{"formula": "MgPt5P", "sg": "#123", "xc": "SCAN", "near-Fermi-level density of states (DOS, window half-width ≈ 0.4 eV) [states/eV per atom]": 0.374}
{"formula": "ZnTiNb2O8", "sg": "#3", "case": "neutral Ti(Nb) (6-fold site), 24-atom supercell", "xc": "r2SCAN+D3(BJ)-ATM", "net spin magnetization integrated over the cell [Bohr magnetons]": 1, "maximum local spin moment [Bohr magnetons]": 0.444}
{"formula": "Ti6C3O2", "sg": "#12", "case": "(110) facet, film 8.7 angstroms in thickness", "xc": "TM", "WF [eV]": 3.3}
{"formula": "TaNb2WTe8", "sg": "#44", "xc": "PBEsol+DMFT", "largest long-lived d-shell local moment in the paramagnetic state [Bohr magnetons]": 0.256, "maximum short-time (τ = 0) d-shell moment [Bohr magnetons]": 1.760, "effective mass enhancement": 1.104}
{"formula": "YTi2S4I", "sg": "#123", "case": "(101) facet, film 8.3 angstroms in thickness", "xc": "PBEsol", "remark": "doubtful: the cells may differ in a second way, such as a distortion that only some of them made, so their differences needn't come from the stated change", "near-Fermi-level density of states (DOS, window half-width ≈ 0.2 eV) [states/eV per atom]": 0.607}
{"formula": "Ir7Rh3", "sg": "#12", "case": "(010) facet, film 7.6 angstroms in thickness", "xc": "r2SCAN+SOC", "near-Fermi-level density of states (DOS, window half-width ≈ 0.2 eV) [states/eV per atom]": 1.422}
{"formula": "Zr4InTe8", "sg": "#166", "case": "neutral Vac(Te) (3-fold site), 26-atom supercell", "xc": "optB88-vdW", "near-Fermi-level density of states (DOS, window half-width ≈ 0.4 eV) [states/eV per atom]": 0.511}
{"formula": "Nb3ReSe8", "case": "atomically thin sheet", "xc": "r2SCAN", "near-Fermi-level density of states (DOS, window half-width ≈ 0.4 eV) [states/eV per atom]": 0.222, "near-EF spin polarization [%]": -19.05, "maximum local spin moment [Bohr magnetons]": 0.658}
{"formula": "BaPdI4O12", "sg": "#1", "case": "F(O) (site 4 of 12), x_F = 8.33%", "xc": "LDA", "net spin magnetization integrated over the cell [Bohr magnetons]": 1, "maximum local spin moment [Bohr magnetons]": 0.336}
{"formula": "RbCrSe2", "sg": "#160", "xc": "r2SCAN+SOC", "maximum local spin moment [Bohr magnetons]": 3.213, "largest single-atom μ_orb (magnitude) [Bohr magnetons]": 0.003}
{"formula": "MgHfAl2", "sg": "#123", "case": "Cu(Mg), on 1 of 8 sublattice sites", "xc": "r2SCAN+SOC", "near-Fermi-level density of states (DOS, window half-width ≈ 0.4 eV) [states/eV per atom]": 0.290}
{"formula": "Ru6Pt", "sg": "#12", "case": "(100) facet, film 4.4 angstroms in thickness", "xc": "vdW-DF", "remark": "doubtful: it includes the strain energy of another functional's geometry", "surface energy [J/m²]": 2.4}
{"formula": "CaMg2Cu4", "sg": "#139", "case": "neutral Ca(Mg), 28-atom supercell", "xc": "PBEsol", "near-Fermi-level density of states (DOS, window half-width ≈ 0.4 eV) [states/eV per atom]": 0.388}
{"formula": "CrFe3Co8", "sg": "#8", "xc": "PBEsol", "remark": "doubtful: the cell and its end members may not have kept one structure", "mixing energy relative to CrCo2 and FeCo2 in the Cmcm structure [meV/atom]": -18.73}
{"formula": "Fe2AlSi", "sg": "#123", "xc": "HSE06", "remark": "doubtful: it includes the strain energy of another functional's geometry", "formation energy from the elements [eV atom⁻¹]": 0.0}
{"formula": "TiAg2Al", "case": "thin film exposing the (110) face, thickness of about 8 Å, with substitution of the outermost Ti by W", "xc": "HSE06", "WF [eV]": 4.4}